Calculated properties

Compound	Space group	Case	Functional	Remark	Result
IrSi(001) surface	Pnma	MnP-type, lattice axes b < a < c, slab thickness 18.8 Å, relaxed 1×1, cut between layers separated by 0.79 Å, Si outermost on each side, Ir lying 1.23 Å under the outermost atom	r2SCAN	r2SCAN probably overstates the clean faces' magnetism	outward displacement from the bulk site 0.02 Å; lateral displacement from the bulk site 0.03 Å; Bader charge -1.02 e; shortest Ir-Si distance 2.39 Å
amorphous Ga-Zn mixed oxide with a molar Ga-to-Zn ratio of 1:5	-	O atom (bonded to 3 Zn at 1.91 to 1.96 Å), sample 4, generated by quenching, no defect introduced	LAK on r²SCAN geometries	such values missed their lab check; a learned potential made the glass	quadrupole coupling C_Q of ¹⁷O 3.63 MHz
(101) surface of α-cristobalite SiO$_2$ with a single-silanol density of 4.9 nm⁻²	-	C atom (in C10H10LaO3; bonded to H, 2 C and La; C-C 1.42 to 1.51 Å, C-La 2.68 Å) of the adsorbed product of the step O-La(C5H5)2* + O3 → O-La(C5H5)(C5H5O3)* (earlier: LaCp3 binds at O-H and loses Cp as CpH), 0.61 nm⁻² coverage	HSE06 ΔSCF on r²SCAN+rVV10 geometries	not checked against measurements; the product may have lower forms	core-level C 1s binding-energy shift (relative to C bonded to H, 2 C and La in gaseous LaCp3) -1.15 eV
the product complex of the gas-phase silylation ZrF4 + SiHCl3 → Zr(SiCl3)F3 + HF	-	singlet	r²SCAN-D4//ωB97X-D3(BJ)	not checked against measurements	enthalpy at 298 K relative to the separated reactants 153.4 kJ/mol
reaction Al(iPr-amd)Cl* → Al(iPr-amd)* + Cl* on Al/Cu-terminated η2-CuAl(001) (axes b < c < a)	-	iPr-amd: N,N'-diisopropylacetamidinate	RPBE//rev-vdW-DF2	-	activation barrier from the adsorbed reactant 0.58 eV
amorphous Ga-Zn mixed oxide with a molar Ga-to-Zn ratio of 1:1	-	Zn atom (bonded to 4 O; 2.28 Å from the defect) at interstitial H (charge -1; as a hydroxyl; nearest metals Zn at 2.3 Å, Zn at 2.5 Å, Zn at 2.6 Å, Zn at 2.6 Å and Ga at 2.8 Å)	r2SCAN	not checked against measurements; a learned potential made the glass; metals trap two of the electrons; without the cell's charged background, about 0.2 eV higher per unit of positive charge; with the core hole its sign may differ	initial-state Zn 1s binding-energy shift (relative to its element's mean in the defect-free film) 0.01 eV; initial-state Zn 1s binding-energy shift (relative to the same atom without the defect) -0.39 eV
bare β-Ga2O3(010)	-	surface O atom (bonded to 2 Ga, and to Ga of the adsorbate; level with the adsorbate-free surface's top heavy atom) beside reacted GaMe3 (split into C2H6Ga (on O) and CH3 (on Ga)), coverage 0.73 per nm²	r²SCAN+rVV10	the surface is metastable, as it has a lower form; other products may be lower	shortest bond length O-Ga 1.87 Å; longest bond length O-Ga 1.91 Å; bond length O-Ga (to the adsorbate) 1.92 Å
SiClF$_3$* dissociation to SiClF$_2$* + F* over Si-terminated HfSi(210) (lattice constants b < c < a)	-	-	harmonic transition-state theory on RPBE//rev-vdW-DF2	DFT didn't follow the whole path; the reactant is unbound in this method, so this means little	log10 of the forward rate constant in s⁻¹ (200 °C) 7.6; log10 of the forward rate constant in s⁻¹ (300 °C) 8.3; log10 of the forward rate constant in s⁻¹ (400 °C) 8.9
hydroxylated m-ZrO$_2$(-111) at a bridging OH coverage of 4.5 nm⁻²	-	N atom (bonded to 2 C and Ti, and to Zr of the surface; N-C 1.47 Å, N-Ti 2.00 Å, N-surface Zr 2.44 Å) of intact adsorbed Ti(NMe2)4, 0.75 nm⁻² coverage	r²SCAN ΔSCF on r²SCAN+rVV10 geometries	not checked against measurements; a bond of the surface opens	core-level N 1s binding-energy shift (relative to N bonded to 2 C and Ti in gaseous Ti(NMe2)4) 0.05 eV; initial-state part of the N 1s shift (relative to N bonded to 2 C and Ti in gaseous Ti(NMe2)4) 1.22 eV; final-state (screening) part of the N 1s shift (relative to N bonded to 2 C and Ti in gaseous Ti(NMe2)4) -1.17 eV
aqueous oxidation of the Ge-Si bond of Ge(OH)2-Si on an edge of a ten-atom cage cut from silicon and capped with H, as on a (100) face, with Si elsewhere (a cluster model of SiGe) by HO2⁻	-	multistep oxidation in 1 M etchant with 3 extra explicit solvent waters	PBE0-D3(BJ)/SMD//B3LYP-D4	this method missed its lab check; the change with temperature is unreliable; ωB97M-V's barriers for Ge and SiGe are far above those from measured etch rates	log10 of the Eyring rate per bond in s⁻¹ (80 °C, 1 mol/L of etchant) 7.1
cubic Y$_2$O$_3$	-	Ca-Hf pair ($\mathrm{Ca_{Y}}$–$\mathrm{Hf_{Y}}$), charge +1, spin 1/2, on the Y site with 6 O at a mean 2.28 Å and the Y site with 6 O at a mean 2.28 Å, about C1 symmetry, nucleus: Hf with 6 O at 2.06 to 2.21 Å, part of the defect, 5.6 Å from the atom with the most spin	HSE06	the isotropic part lacks core polarization	isotropic ¹⁷⁷Hf hyperfine coupling a -0.09 MHz; axial ¹⁷⁷Hf hyperfine coupling b (A∥ = a + 2b) 0.01 MHz
amorphous In-Ga mixed oxide with a molar In-to-Ga ratio of 1:1	-	O atom (neighbours Ga at 1.90 Å (which has 4 O), Ga at 1.94 Å (4 O), Ga at 2.03 Å (6 O), In at 2.38 Å (6 O); 3.9 Å from the defect) at an O vacancy (charge +2; the missing O was bonded to 3 Ga; nearest metals Ga at 2.2 Å, Ga at 2.2 Å, Ga at 2.8 Å, Ga at 2.9 Å and Ga at 3.5 Å)	HSE06 on r²SCAN geometries	such values missed their lab check; a learned potential made the glass	quadrupole coupling C_Q of ¹⁷O 3.42 MHz; field-gradient asymmetry η 0.46
a-InGaZnO (In:Ga:Zn = 4:1:1)	-	O atom (of a hydroxyl; neighbours In at 2.16 Å (which has 6 O), In at 2.23 Å (5 O), In at 2.51 Å (6 O); H at 0.988 Å; 0.99 Å from the defect) at interstitial H (charge +1; as a hydroxyl; nearest metals Ga at 2.6 Å, In at 2.6 Å, In at 2.8 Å, In at 3.0 Å and In at 3.3 Å)	r²SCAN ΔSCF	a learned potential made the glass; the structure isn't a minimum in HSE06; includes a lasting rearrangement of the glass; without the cell's charged background, about 0.2 eV higher per unit of positive charge	core-level O 1s binding-energy shift (relative to its element's mean in the defect-free film) 1.31 eV
Ru	P63/mmc	Mo-C pair (Mo on Ru's site and interstitial C), 96-site supercell, 4.53 Å apart, sharing 1 host neighbour, C beside 6 Ru	RPBE on rescaled r²SCAN geometries	not checked against measurements; may not be converged with the k-mesh	binding energy (positive if they attract) 0.007 eV
wurtzite AlN	P6$_3$mc	Ni substituting for Al, charge 0, spin 3/2, about C3v symmetry, nucleus: Ni with 4 N at 1.93 to 1.95 Å, part of the defect and with the most spin	DD-PBE0 on HSE06 geometries	transition-metal guests' couplings missed their lab check; the orbital term is left out, and may be large	axial ⁶¹Ni hyperfine coupling b (A∥ = a + 2b) 2.47 MHz
theta-Al2O3	C2/m	Ga on Al's site next to a vacancy of O, in its lowest form at each charge	HSE06	not checked against measurements	transition level above valence band (0/-1) 6.34 eV; pressure coefficient of the transition level's height above the valence band (0/-1) 18 meV/GPa; pressure coefficient of the transition level's depth below the conduction band (0/-1) 28 meV/GPa
Rh(CH$_2$CHCH$_2$)(CO)$_2$ adsorbed on Si-terminated MnP-structured RhSi(011) (b < a < c) precovered with 12.6 Si nm⁻²	-	surface cell area 1.58 nm²	optB88-vdW//rev-vdW-DF2	the same calculation in rev-vdW-DF2 missed its lab check on clean surfaces; an adsorbed state may be short-lived; the search may have missed a lower arrangement of the layer	adsorption energy (negative if bound) -1.95 eV; change in adsorption energy from the clean surface (positive if weaker) 0.78 eV
amorphous ZnSnO3	-	reaction Sn-O + H2 → Sn-H + H-O of one molecule with one Sn-O bond, mean over 3 typical bonds	PBE0-D3(BJ) on r²SCAN+rVV10 geometries	the same calculation in r2SCAN+rVV10 missed its lab check on reaction energies; a learned potential made the glass; the search is unsure in glasses with a metal; reducing the cations instead may be far more favourable; many such bonds gave no path; at some sites the attacked bond doesn't fully break	reaction energy (from the free gas and the empty glass, negative if favourable) 1.22 eV
4H-SiC	-	Re substituting for Si, 4H polytype, charge +2, spin 1/2, on the quasi-cubic site of Si, about C1 symmetry, nucleus: Si with 4 C at 1.86 to 1.93 Å, 3.11 Å from the atom with the most spin	HSE06	-	net spin on the atom (in its Voronoi cell) 0.014 electrons; net s spin on the atom (in its PAW sphere) 0.004 electrons; net p spin on the atom (in its PAW sphere) 0.008 electrons; net d spin on the atom (in its PAW sphere) 0.001 electrons
hydrogen-terminated silicon (100)-(2×1) with one hydrogen atom at each end of every dimer	-	band of the Si-H stretch of SiH bonded to three Si (6 modes per cell) at the reacting site before the step Si-H* + Ru(EtCp)(dmpd) → Si-Ru(EtCp)* + Hdmpd (dmpd = 2,4-dimethylpentadienyl), cell area 1.2 nm²	rev-vdW-DF2	-	mean length of the stretching bonds 1.505 Å
ZnInGaO4	R3m	Pt on In's site, ordered model, charge +1, no free-carrier scattering, 1e20 defects/cm³	PBEsol (partly with r²SCAN force constants) + T-matrix and Boltzmann transport	the same calculation in r2SCAN missed its lab check on dopants that give free carriers; the defect's scattering is probably a little low; the real, disordered material conducts heat much less well	lattice thermal conductivity at 300 K (along c) 15.6 W/(m K)
V2N	P-31m	Cd on V's site	PBEsol on r²SCAN geometries	not checked against measurements	solution energy (against bulk Cd and bulk V) 4.38 eV
reaction Si$_2$H$_6$* → SiH$_3$SiH$_2$* + H* on Ni-terminated δ-Ni$_2$Si(100) (axes b < a < c) precovered with 13.4 Si per nm²	-	surface cell area 1.05 nm²	r²SCAN+rVV10//rev-vdW-DF2	not checked against measurements; the surface itself rearranges	reaction energy (each species adsorbed separately) -1.94 eV
Hf substituting for Ti in amorphous Ti$_{38}$B$_{25}$N$_{37}$	-	unweighted average over sites	r2SCAN	not checked against measurements; a learned potential made the glass; sites were chosen for an easy hop of the host's atom	binding energy to a neighbouring Ti vacancy (positive if they attract) 0.35 eV; barrier to hop into a neighbouring Ti vacancy 1.07 eV; activation energy of the vacancy hop relative to Ti's own (barrier difference less binding) -0.48 eV
hydroxylated (001) surface of monoclinic HfO$_2$ with 7.6 bridging OH groups per nm²	-	band of the antisymmetric Hf-O stretch of O bonded to three Hf (mixed with the antisymmetric Hf-O stretch of O bonded to two Hf; the highest in wavenumber of 3 such; one mode per cell) at the reacting site after the step O-H* + (O)2HfCl2* → (O)3HfCl* + HCl (earlier: HfCl4 binds at O-H and loses Cl as HCl, then the grafted group loses Cl as HCl to another O-H; one surface proton had also moved), cell area 1.1 nm²	rev-vdW-DF2	the product may have lower forms	mean length of the stretching bonds 2.069 Å
TiSi	Pnma	V impurity, element-rich limits at μ$_i$ = μ$_i$(pure element) or where a vacancy formation energy reaches zero, other compounds neglected	r2SCAN	not checked against measurements	equilibrium activation energy of diffusion as an interstitial, from its most stable site (Ti-rich) 4.16 eV; equilibrium activation energy of diffusion as an interstitial, from its most stable site (Si-rich) 5.77 eV
W on Ga's site with added H near the interface of amorphous Al2O3 on β-Ga2O3(-201)	-	0.3 Å into β-Ga$_2$O$_3$ from interface 1	HISS	one site in one model; one charge is only metastable; includes a wider rearrangement of the stack; not checked against measurements	transition level above valence band of β-Ga2O3 (0/-1) 6.34 eV
rhombohedral TiBaO$_3$	-	Mo substituting for Ti	r²SCAN with HSE06 band edges	a further charge may be stable	highest stable charge 2 e; lowest stable charge -1 e
O vacancy near the interface of Hf$_{0.5}$Zr$_{0.5}$O$_2$/SiO$_2$ on Si(001)	-	0.1 Å into a-Hf$_{0.5}$Zr$_{0.5}$O$_2$ from interface 2 (first SiO$_2$-Hf$_{0.5}$Zr$_{0.5}$O$_2$ interface)	HSE06	one site in one model; one charge is only metastable; the glass itself may hold the carrier; the defect moves or rebonds away from this site; includes a wider rearrangement of the stack; this method missed its lab check	transition level above valence band of Si (+1/0) 1.15 eV
Ru lattice diffusion in face-centred cubic Rh	-	-	PBEsol	the same calculation in r2SCAN missed its lab check; not relaxed in its magnetic state	energy of the pair of substitutional Ru and a vacancy on Rh sites above the most stable state of Ru there 2.03 eV
diamond-cubic Ge	-	Sn-H pair ($\mathrm{Sn_{Ge}}$–$\mathrm{H_{i}}$), at the measured lattice, charge 0, spin 1/2, about C3v symmetry, nucleus: Ge with 3 Ge at 2.43 to 2.45 Å and 1 Sn at 2.60 Å, 2.6 Å from the atom with the most spin, mean of 3 alike	HSE06	this charge is never the stable one; sensitive to the k-mesh; rough, as it's sensitive to the k-mesh; the isotropic part lacks core polarization	principal ⁷³Ge hyperfine value (smallest in size) -3.55 MHz; principal ⁷³Ge hyperfine value (middle in size) -3.98 MHz; principal ⁷³Ge hyperfine value (largest in size) -8.25 MHz
HfSiO$_4$	I4$_1$/amd	Zn substituting for Hf, charge -1, spin 1/2, about Cs symmetry, nucleus: O with 1 Si at 1.63 Å and 2 Hf at 2.12 to 2.30 Å, 2.64 Å from the atom with the most spin, mean of 2 alike	HSE06	this charge is never the stable one	net p spin on the atom (in its PAW sphere) 0.039 electrons